Task: estimate the HSE12s result for a (110)-oriented surface of CoPdNi2 (P4/mmm, #123) (t_film = 3.6 Å) (remark: doubtful: the cells may be in different spin or electronic states, so their differences needn't come from the stated change).
Answer: electronic density of states near the Fermi level (within about 0.2 eV) 0.222 states/eV per atom, electron spin polarization in an energy window around EF -5.11 % and maximum spin magnetic moment on a single atom 2.480 μ_B

Task: estimate the r²SCAN result for a (10-10) film of CoPt2O6 (about 13 Å thick (on the ordered crystal's own axes), with Se for the outermost O).
Answer: electronic density of states near the Fermi level (within about 0.2 eV) 0.306 states/eV per atom, electron spin polarization in an energy window around EF -68.23 % and maximum spin magnetic moment on a single atom 2.878 μ_B

Task: estimate the r²SCAN result for the (010) surface of K2BF6 (Cm) (5.2 Å film).
Answer: electronic density of states near the Fermi level (within about 0.2 eV) 0.620 states/eV per atom

Task: estimate the GGA-PBEsol result for a (010)-oriented surface of Sc5SnTe5 (C2/m, #12) (t_film = 8.7 Å).
Answer: electronic density of states near the Fermi level (within about 0.2 eV) 0.380 states/eV per atom

Task: estimate the GGA-PBEsol result for a (10-10) film of SrLaIn (about 10 Å thick, with Nd for the outermost La) (remark: doubtful).
Answer: electronic density of states near the Fermi level (within about 0.2 eV) 2.083 states/eV per atom, electron spin polarization in an energy window around EF 48.13 % and maximum spin magnetic moment on a single atom 3.740 μ_B

Q: What does r2SCAN+SOC give for a (10-10)-oriented surface of WMoC (P-3m1, #164) (t_film = 10.5 Å)?
A: The electronic density of states near the Fermi level (within about 0.2 eV) is 0.595 states/eV per atom.

Task: estimate the r2SCAN+SOC result for a (110)-oriented surface of Zr5Se4 (I4/m, #87) (t_film = 7.3 Å) (remark: doubtful).
Answer: electronic density of states near the Fermi level (within about 0.2 eV) 0.407 states/eV per atom

Q: What does DFT-LDA give for theta-Al2Cu (I4/mcm)?
A: The electronic density of states near the Fermi level (within about 0.2 eV) is 0.339 states/eV per atom.

Q: What does HSE give for a (100)-oriented surface of Np (P4/nmm, #129) (t_film = 6.8 Å)?
A: The electronic density of states near the Fermi level (within about 0.2 eV) is 1.437 states/eV per atom.

Q: What does HSE give for ZrAu2 (I4/mmm)?
A: The electronic density of states near the Fermi level (within about 0.2 eV) is 0.344 states/eV per atom and the Fermi-surface average of vF is 2.535 10⁵ m/s.

Q: What does r²SCAN give for a (010)-oriented surface of Sc2MnFeCGe2 (Cm, #8) (t_film = 9.2 Å)?
A: The electronic density of states near the Fermi level (within about 0.2 eV) is 0.491 states/eV per atom, the electron spin polarization in an energy window around EF is 17.25 % and the maximum spin magnetic moment on a single atom is 2.925 μ_B.

Task: estimate the r²SCAN result for a (100)-oriented surface of SrAg2GeSi (I4mm, #107) (t_film = 4.4 Å).
Answer: electronic density of states near the Fermi level (within about 0.2 eV) 0.579 states/eV per atom

Q: What does GGA-PBEsol give for a (101) film of PtGaSi (about 10 Å thick (on the ordered crystal's own axes), with Al for the outermost Ga) (remark: doubtful)?
A: The electronic density of states near the Fermi level (within about 0.2 eV) is 0.464 states/eV per atom.

Q: What does HSE give for a (100)-oriented surface of AgAl (P4/nmm, #129) (t_film = 7.1 Å) (remark: doubtful)?
A: The electronic density of states near the Fermi level (within about 0.2 eV) is 0.303 states/eV per atom.

Task: estimate the HSE result for a (11-20)-oriented surface of Mg3Hf2 (R-3m, #166) (t_film = 11.1 Å).
Answer: electronic density of states near the Fermi level (within about 0.2 eV) 0.508 states/eV per atom

Task: estimate the HSE result for a (100)-oriented surface of BaPtGa (P4/nmm, #129) (t_film = 9.3 Å).
Answer: electronic density of states near the Fermi level (within about 0.2 eV) 0.514 states/eV per atom

Task: estimate the BEEF-vdW result for a (010)-oriented surface of La3In2Ga2 (C2/m, #12) (t_film = 8.3 Å).
Answer: electronic density of states near the Fermi level (within about 0.2 eV) 1.009 states/eV per atom

Task: estimate the r²SCAN result for a (100)-oriented surface of Pd8As2P (C2/m, #12) (t_film = 6.7 Å).
Answer: electronic density of states near the Fermi level (within about 0.2 eV) 0.415 states/eV per atom

Task: estimate the r²SCAN result for the (10-10) surface of Y3Pt2AgIn3 (P-62m) (13.3 Å film).
Answer: electronic density of states near the Fermi level (within about 0.2 eV) 0.601 states/eV per atom

Q: What does SCAN+rVV10 give for Tm2Au2In (P4/mbm)?
A: The electronic density of states near the Fermi level (within about 0.2 eV) is 1.425 states/eV per atom, the electron spin polarization in an energy window around EF is -58.84 % and the maximum spin magnetic moment on a single atom is 1.626 μ_B.

Task: estimate the GGA-PBEsol result for the (100) surface of Ca2Ag3In2 (C2/m) (10.2 Å film) (remark: doubtful: this method may have relaxed the cell to another structure than the given one).
Answer: electronic density of states near the Fermi level (within about 0.2 eV) 0.505 states/eV per atom

Task: estimate the r²SCAN result for a (100)-oriented surface of Mg5HfAu6 (C2/m, #12) (t_film = 20.9 Å).
Answer: electronic density of states near the Fermi level (within about 0.2 eV) 0.365 states/eV per atom

Task: estimate the BLYP result for the (001) surface of MgHf2S4 (C2/m) (11.0 Å film) (remark: doubtful).
Answer: electronic density of states near the Fermi level (within about 0.2 eV) 0.438 states/eV per atom

Q: What does DFT-LDA give for a (100)-oriented surface of Ag2CuSnSe4 (I-42m, #121) (t_film = 11.4 Å)?
A: The electronic density of states near the Fermi level (within about 0.2 eV) is 0.436 states/eV per atom.

Q: What does HSE give for VPd2Au2 (I4/mmm, #139)?
A: The electronic density of states near the Fermi level (within about 0.2 eV) is 0.552 states/eV per atom.

Task: estimate the GGA-PBEsol result for BaPtZn3 (Cmc21, #36).
Answer: electronic density of states near the Fermi level (within about 0.2 eV) 0.559 states/eV per atom

Task: estimate the HSE result for L12 Pt3Al.
Answer: electronic density of states near the Fermi level (within about 0.2 eV) 0.554 states/eV per atom and Fermi-surface average of vF 4.642 10⁵ m/s

Task: estimate the r2SCAN+SOC result for the (11-20) surface of CsPtF6 (R-3m) (12.0 Å film).
Answer: electronic density of states near the Fermi level (within about 0.2 eV) 0.701 states/eV per atom

Task: estimate the r2SCAN+D3(BJ)+SOC result for a (11-20)-oriented surface of PtPd3 (P-6m2, #187) (t_film = 8.2 Å) (remark: doubtful).
Answer: electronic density of states near the Fermi level (within about 0.2 eV) 1.895 states/eV per atom

Q: What does r²SCAN give for a (11-20)-oriented surface of RhPd (P3m1, #156) (t_film = 5.4 Å)?
A: The electronic density of states near the Fermi level (within about 0.2 eV) is 1.690 states/eV per atom.

Task: estimate the HSEsol result for a thin film exposing the (110) face of Nb4Mo (t_film ≈ 10 Å, surface ∥ parent {310}_cubic).
Answer: electronic density of states near the Fermi level (within about 0.2 eV) 0.778 states/eV per atom

Task: estimate the r²SCAN result for a (100)-oriented surface of WPd2 (Immm, #71) (t_film = 6.9 Å).
Answer: electronic density of states near the Fermi level (within about 0.2 eV) 0.829 states/eV per atom